Compound; Symmetry; System; Theory; Result; experiment
SrPd2Pt2Ag; Imm2; -; MS-B86bl; near-Fermi-level density of states (DOS, window half-width ≈ 0.2 eV) 0.587 states/eV per atom; -
face-centered cubic palladium; -; -1.6% biaxial strain in the (110) plane; LAK; "near-Fermi-level density of states (DOS, window half-width ≈ 0.2 eV) 2.246 states/eV per atom; Fermi velocity averaged over the Fermi surface 2.681 10⁵ m/s; direction-averaged ωp 6.708 eV; ρ × λ (directional average) 4.946 10⁻¹⁶ Ω m²; E_strained − E_unstrained 3.779 meV atom⁻¹; direction-averaged in-plane stress σip (positive for tension) -2.424 GPa"; unstrained Pd (Fm-3m): plasma energy = 5.5 eV